| formula | space group | theory | electron effective mass [electron masses] |
|---|---|---|---|
| Hg₂SnGeP₄ | I-4, tetragonal | HISS | 0.07 |